a-SiC:H (42 at.% H, Si₄₀C₄₄H₆₀), one triplet O2 molecule by PBE0-D3(BJ) on r²SCAN+rVV10 geometries (remark: not checked against measurements; the glass is a bond-switching model; the search can miss sites where the gas takes an electron or reacts; in some cells the gas is partly an ion, which semilocal DFT favours, or another electronic state may be lower) => barrier to permeation (highest point of the easiest path through the glass, relative to the free gas, median over 5 cells) 1.67 eV, barrier to diffusion (highest point of the easiest path through the glass, relative to the lowest site, median over 5 cells) 1.51 eV
PSG with a cation fraction P/(P + Si) of 1/9 (model Si₃₂P₄O₇₄), one NO molecule, at one cell's bottleneck, in a ring of 9 Si, 1 P and 10 O atoms, centred 2.25 Å from the nearest atom of the undisturbed glass, closest contact N to O 2.37 Å by PBE0-D3(BJ) on r²SCAN+rVV10 geometries (remark: not checked against measurements; the glass is a bond-switching model; the search can miss sites where the gas takes an electron or reacts) => barrier to permeation (highest point of the easiest path through the glass, relative to the free gas) 0.69 eV, barrier to diffusion (highest point of the easiest path through the glass, relative to the lowest site) 0.92 eV
non-crystalline TiO₂, one Ne atom, at one cell's bottleneck, in a ring of 5 Ti and 5 O atoms, centred 1.64 Å from the nearest atom of the undisturbed glass, closest contact Ne to O 2.23 Å by r²SCAN+rVV10 (remark: not checked against measurements; a learned potential made the glass) => barrier to permeation (highest point of the easiest path through the glass, relative to the free gas) 1.55 eV, barrier to diffusion (highest point of the easiest path through the glass, relative to the lowest site) 1.60 eV, zero-point correction to the barrier to permeation 0.04 eV
a-SiCN:H (21 at.% H, Si₄₆N₃₂C₂₆H₂₈), one CH4 molecule by r²SCAN+rVV10 (remark: not checked against measurements; the glass is a bond-switching model; for the intact gas, which may also react with the glass) => barrier to permeation (highest point of the easiest path through the glass, relative to the free gas, median over 5 cells) 2.90 eV, barrier to permeation with zero-point energy (highest point of the easiest path through the glass, relative to the free gas, median over 5 cells) 3.07 eV
non-crystalline Si₃N₄, one H2 molecule, at one cell's bottleneck, in a ring of 4 Si and 4 N atoms, centred 1.65 Å from the nearest atom of the undisturbed glass, closest contact H to N 1.89 Å by PBE0-D3(BJ) on r²SCAN+rVV10 geometries (remark: not checked against measurements; a learned potential made the glass; for the intact gas, which may also react with the glass) => barrier to permeation (highest point of the easiest path through the glass, relative to the free gas) 3.03 eV, barrier to diffusion (highest point of the easiest path through the glass, relative to the lowest site) 2.82 eV
porous OSG (SiCOH) with CH3/Si = 2/3 (Si₂₇C₁₈O₄₅H₅₄ cell), one Xe atom, at one cell's bottleneck, centred 2.52 Å from the nearest atom of the undisturbed glass, closest contact Xe to H 3.04 Å by rev-vdW-DF2 on r²SCAN+rVV10 geometries (remark: not checked against measurements; the glass is a bond-switching model; the top is approximate, as no saddle converged) => barrier to permeation (highest point of the easiest path through the glass, relative to the free gas) -0.09 eV, barrier to diffusion (highest point of the easiest path through the glass, relative to the lowest site) 0.15 eV
amorphous Si4O5N2, one Kr atom, at one cell's bottleneck, in a ring of 8 Si, 3 N and 5 O atoms, centred 1.86 Å from the nearest atom of the undisturbed glass, closest contact Kr to O 2.57 Å by r²SCAN on r²SCAN+rVV10 geometries (remark: not checked against measurements; a learned potential made the glass) => barrier to permeation (highest point of the easiest path through the glass, relative to the free gas) 2.21 eV, barrier to diffusion (highest point of the easiest path through the glass, relative to the lowest site) 1.86 eV
non-crystalline Ta₂O₅, one He atom, at one cell's bottleneck, in a ring of 6 Ta and 6 O atoms, centred 1.83 Å from the nearest atom of the undisturbed glass, closest contact He to O 2.04 Å by r²SCAN on r²SCAN+rVV10 geometries (remark: not checked against measurements; a learned potential made the glass) => barrier to permeation (highest point of the easiest path through the glass, relative to the free gas) 1.04 eV, barrier to diffusion (highest point of the easiest path through the glass, relative to the lowest site) 1.05 eV
low-density amorphous SiO₂ network, one N2 molecule, at one cell's bottleneck, in a ring of 8 Si and 8 O atoms, centred 2.76 Å from the nearest atom of the undisturbed glass, closest contact N to O 2.84 Å by rev-vdW-DF2 on r²SCAN+rVV10 geometries (remark: not checked against measurements; the glass is a bond-switching model; one of the path's saddles is unconfirmed, so the barrier may be too low; the top is approximate, as no saddle converged) => barrier to permeation (highest point of the easiest path through the glass, relative to the free gas) -0.01 eV, barrier to diffusion (highest point of the easiest path through the glass, relative to the lowest site) 0.26 eV
non-crystalline HfO₂, one Ne atom, at one cell's bottleneck, centred 1.56 Å from the nearest atom of the undisturbed glass, closest contact Ne to O 2.21 Å by r²SCAN+rVV10 (remark: not checked against measurements; a learned potential made the glass; bonds of the glass change; the gas only turns or shifts at the saddle) => barrier to permeation (highest point of the easiest path through the glass, relative to the free gas) 2.50 eV, zero-point correction to the barrier to permeation 0.04 eV
amorphous Al2SiO5, one N2 molecule, at one cell's bottleneck, in a ring of 3 Al, 3 Si and 6 O atoms, centred 1.95 Å from the nearest atom of the undisturbed glass, closest contact N to O 2.25 Å by PBE0-D3(BJ) on r²SCAN+rVV10 geometries (remark: not checked against measurements; a learned potential made the glass; bonds of the glass change; the top is approximate, as no saddle converged) => barrier to permeation (highest point of the easiest path through the glass, relative to the free gas) 2.89 eV
Si₄₀O₄₀N₁₈C₁₀H₁₄ model of amorphous SiOCN with 11 at.% hydrogen, one triplet O2 molecule, at one cell's bottleneck, in a ring of 8 Si, 1 C, 2 N and 5 O atoms, centred 2.12 Å from the nearest atom of the undisturbed glass, closest contact O to H 2.27 Å by r²SCAN on r²SCAN+rVV10 geometries (remark: not checked against measurements; the glass is a bond-switching model; the search can miss sites where the gas takes an electron or reacts) => barrier to permeation (highest point of the easiest path through the glass, relative to the free gas) 0.33 eV, barrier to diffusion (highest point of the easiest path through the glass, relative to the lowest site) 0.42 eV
amorphous hydrogenated carbon (a-C:H) containing 36 at.% hydrogen (C₉₆H₅₄ model), one Ne atom, at one cell's bottleneck, centred 1.89 Å from the nearest atom of the undisturbed glass, closest contact Ne to H 1.99 Å by PBE0-D3(BJ) on r²SCAN+rVV10 geometries (remark: not checked against measurements; the glass is a bond-switching model) => barrier to permeation (highest point of the easiest path through the glass, relative to the free gas) 0.49 eV, barrier to diffusion (highest point of the easiest path through the glass, relative to the lowest site) 0.57 eV
borophosphosilicate glass with three B and two P to 14 Si (modelled as Si28B6P4O75), one CH4 molecule, at one cell's bottleneck, in a ring of 4 Si, 1 B, 2 P and 7 O atoms, centred 1.94 Å from the nearest atom of the undisturbed glass, closest contact H to O 2.14 Å by PBE0-D3(BJ) on r²SCAN+rVV10 geometries (remark: not checked against measurements; the glass is a bond-switching model) => barrier to permeation (highest point of the easiest path through the glass, relative to the free gas) 2.10 eV, barrier to diffusion (highest point of the easiest path through the glass, relative to the lowest site) 2.40 eV
SiCO glass without hydrogen (carbon content 9 at.%, represented by Si₄₂C₁₀O₆₄), one NH3 molecule, at one cell's bottleneck, in a ring of 14 Si, 2 C and 12 O atoms, centred 2.97 Å from the nearest atom of the undisturbed glass, closest contact H to O 2.45 Å by r²SCAN on r²SCAN+rVV10 geometries (remark: not checked against measurements; the glass is a bond-switching model; for the intact gas, which may also react with the glass; a lower path may be missing) => barrier to permeation (highest point of the easiest path through the glass, relative to the free gas) -0.07 eV, barrier to diffusion (highest point of the easiest path through the glass, relative to the lowest site) 0.50 eV
bridged organosilica glass (SiCOH) with 25% CH₂ and 75% O bridges (simulated as Si₃₂C₁₆O₄₈H₃₂), one Kr atom, at one cell's bottleneck, in a ring of 11 Si, 3 C and 8 O atoms, centred 0.95 Å from the nearest atom of the undisturbed glass, closest contact Kr to H 2.43 Å by r²SCAN on r²SCAN+rVV10 geometries (remark: not checked against measurements; the glass is a bond-switching model) => barrier to permeation (highest point of the easiest path through the glass, relative to the free gas) 1.86 eV, barrier to diffusion (highest point of the easiest path through the glass, relative to the lowest site) 1.96 eV
a-SiCN:H (39 at.% H, Si₃₆N₂₂C₂₈H₅₄), one CO2 molecule, at one cell's bottleneck, in a ring of 13 Si, 10 C and 3 N atoms, centred 1.98 Å from the nearest atom of the undisturbed glass, closest contact O to H 2.27 Å by r²SCAN on r²SCAN+rVV10 geometries (remark: not checked against measurements; the glass is a bond-switching model; for the intact gas, which may also react with the glass) => barrier to permeation (highest point of the easiest path through the glass, relative to the free gas) 0.47 eV, barrier to diffusion (highest point of the easiest path through the glass, relative to the lowest site) 0.66 eV
carbon-doped oxide (SiCOH) with one CH3 for every three Si (amorphous Si₃₀C₁₀O₅₅H₃₀ model), one He atom, at one cell's bottleneck, in a ring of 11 Si and 11 O atoms, centred 1.78 Å from the nearest atom of the undisturbed glass, closest contact He to H 2.09 Å by r²SCAN+rVV10 (remark: not checked against measurements; the glass is a bond-switching model) => barrier to permeation (highest point of the easiest path through the glass, relative to the free gas) 0.22 eV, barrier to diffusion (highest point of the easiest path through the glass, relative to the lowest site) 0.25 eV, zero-point correction to the barrier to permeation 0.04 eV
B-doped silica glass with B/Si = 4/15 (simulated as Si₃₀B₈O₇₂), one H2 molecule, at one cell's bottleneck, in a ring of 7 Si, 3 B and 10 O atoms, centred 2.49 Å from the nearest atom of the undisturbed glass, closest contact H to O 2.40 Å by r²SCAN+rVV10 (remark: not checked against measurements; the glass is a bond-switching model; one of the path's saddles is unconfirmed, so the barrier may be too low) => barrier to permeation (highest point of the easiest path through the glass, relative to the free gas) 0.09 eV, barrier to diffusion (highest point of the easiest path through the glass, relative to the lowest site) 0.21 eV, zero-point correction to the barrier to permeation 0.09 eV
Si₂₈B₂₄N₅₄C₈H₁₀ model of amorphous SiBCN with 8 at.% hydrogen, one Kr atom, at one cell's bottleneck, in a ring of 3 Si, 4 B, 1 C and 6 N atoms, centred 1.44 Å from the nearest atom of the undisturbed glass, closest contact Kr to H 2.46 Å by r²SCAN on r²SCAN+rVV10 geometries (remark: not checked against measurements; the glass is a bond-switching model; bonds of the glass change) => barrier to permeation (highest point of the easiest path through the glass, relative to the free gas) 3.69 eV, barrier to diffusion (highest point of the easiest path through the glass, relative to the lowest site) 3.82 eV
organosilicate glass (SiCOH) with one methyl group to each Si (modelled as Si22C22O33H66), one Ar atom, at one cell's bottleneck, centred 1.81 Å from the nearest atom of the undisturbed glass, closest contact Ar to H 2.67 Å by r²SCAN on r²SCAN+rVV10 geometries (remark: not checked against measurements; the glass is a bond-switching model; the top is approximate, as no saddle converged) => barrier to permeation (highest point of the easiest path through the glass, relative to the free gas) 0.41 eV, barrier to diffusion (highest point of the easiest path through the glass, relative to the lowest site) 0.47 eV
a-SiO₂ with OH:Si = 1:6 (Si₃₆O₇₅H₆ cell), one H2 molecule, at one cell's bottleneck, in a ring of 11 Si and 11 O atoms, centred 2.32 Å from the nearest atom of the undisturbed glass, closest contact H to O 2.25 Å by rev-vdW-DF2 on r²SCAN+rVV10 geometries (remark: not checked against measurements; the glass is a bond-switching model) => barrier to permeation (highest point of the easiest path through the glass, relative to the free gas) 0.29 eV, barrier to diffusion (highest point of the easiest path through the glass, relative to the lowest site) 0.43 eV
hydrogenated amorphous silicon nitride (SiN:H) with 20% H (modelled as Si44N62H26), one N2 molecule, at one cell's bottleneck, in a ring of 9 Si and 9 N atoms, centred 1.68 Å from the nearest atom of the undisturbed glass, closest contact N to H 2.06 Å by r²SCAN+rVV10 (remark: not checked against measurements; the glass is a bond-switching model; for the intact gas, which may also react with the glass) => barrier to permeation (highest point of the easiest path through the glass, relative to the free gas) 1.18 eV, barrier to diffusion (highest point of the easiest path through the glass, relative to the lowest site) 1.57 eV, zero-point correction to the barrier to permeation 0.05 eV
non-crystalline GeS₂, one Ar atom, at one cell's bottleneck, centred 2.17 Å from the nearest atom of the undisturbed glass, closest contact Ar to S 3.23 Å by rev-vdW-DF2 on r²SCAN+rVV10 geometries (remark: not checked against measurements; a learned potential made the glass; the top is approximate, as no saddle converged) => barrier to permeation (highest point of the easiest path through the glass, relative to the free gas) 0.60 eV, barrier to diffusion (highest point of the easiest path through the glass, relative to the lowest site) 0.65 eV
amorphous sp² network of BN, one HF molecule by r²SCAN+rVV10 (remark: not checked against measurements; the glass is a bond-switching model; for the intact gas, which may also react with the glass; may be too low, as a cell with no path isn't counted; in some cells the gas reacts beyond the saddle) => barrier to permeation (highest point of the easiest path through the glass, relative to the free gas, median over 2 cells) 1.17 eV, barrier to permeation with zero-point energy (highest point of the easiest path through the glass, relative to the free gas, median over 2 cells) 1.23 eV, barrier to diffusion (highest point of the easiest path through the glass, relative to the lowest site, median over 2 cells) 1.81 eV, barrier to diffusion with zero-point energy (highest point of the easiest path through the glass, relative to the lowest site, median over 2 cells) 1.81 eV
Si₃₆F₈O₆₈ model of FSG (SiOF) containing 7 atom % F, one Kr atom, at one cell's bottleneck, in a ring of 11 Si and 11 O atoms, centred 1.65 Å from the nearest atom of the undisturbed glass, closest contact Kr to F 2.71 Å by PBE0-D3(BJ) on r²SCAN+rVV10 geometries (remark: not checked against measurements; the glass is a bond-switching model) => barrier to permeation (highest point of the easiest path through the glass, relative to the free gas) 1.41 eV, barrier to diffusion (highest point of the easiest path through the glass, relative to the lowest site) 1.67 eV
non-crystalline Al₂O₃, one Ar atom by PBE0-D3(BJ) on r²SCAN+rVV10 geometries (remark: not checked against measurements; a learned potential made the glass; in some cells the gas only turns or shifts at the saddle, or a lower path may be missing) => barrier to permeation (highest point of the easiest path through the glass, relative to the free gas, median over 5 cells) 4.92 eV
non-crystalline HfSiO₄, one He atom, at one cell's bottleneck, in a ring of 3 Hf, 2 Si and 5 O atoms, centred 2.01 Å from the nearest atom of the undisturbed glass, closest contact He to O 2.28 Å by r²SCAN+rVV10 (remark: not checked against measurements; a learned potential made the glass) => barrier to permeation (highest point of the easiest path through the glass, relative to the free gas) 0.47 eV, barrier to diffusion (highest point of the easiest path through the glass, relative to the lowest site) 0.50 eV, zero-point correction to the barrier to permeation 0.05 eV
non-crystalline ZrO₂, one Ar atom, at one cell's bottleneck, in a ring of 5 Zr and 5 O atoms, centred 1.39 Å from the nearest atom of the undisturbed glass, closest contact Ar to O 2.55 Å by PBE0-D3(BJ) on r²SCAN+rVV10 geometries (remark: not checked against measurements; a learned potential made the glass; bonds of the glass change; a lower path may be missing) => barrier to permeation (highest point of the easiest path through the glass, relative to the free gas) 5.55 eV, barrier to diffusion (highest point of the easiest path through the glass, relative to the lowest site) 3.59 eV
amorphous AlN, one Ne atom by rev-vdW-DF2 on r²SCAN+rVV10 geometries (remark: not checked against measurements; a learned potential made the glass) => barrier to permeation (highest point of the easiest path through the glass, relative to the free gas, median over 5 cells) 4.22 eV
amorphous Si2N2O, one triplet O2 molecule, at one cell's bottleneck, in a ring of 6 Si, 5 N and 1 O atoms, centred 1.85 Å from the nearest atom of the undisturbed glass, closest contact O to N 2.36 Å by r²SCAN on r²SCAN+rVV10 geometries (remark: not checked against measurements; a learned potential made the glass; the search can miss sites where the gas takes an electron or reacts; for the intact gas, which may also react with the glass) => barrier to permeation (highest point of the easiest path through the glass, relative to the free gas) 3.23 eV, barrier to diffusion (highest point of the easiest path through the glass, relative to the lowest site) 2.46 eV